compound  system  functional  remark  C_Q(¹⁷O) [MHz]
non-crystalline InGaZnO4 formed by cooling at 270 kelvin per picosecond  O atom (bonded to 2 In and 1 Ga; 1.85 Å from the defect) at an O vacancy holding two H (charge +2; as one H on metal and a hydroxyl; the missing O was bonded to 2 In and 2 Ga; nearest metals Ga at 1.8 Å, In at 2.0 Å, Ga at 2.4 Å, In at 2.6 Å and In at 3.7 Å)  HSE06 on r2SCAN geometries  such values missed their lab check; a learned potential made the glass  3.75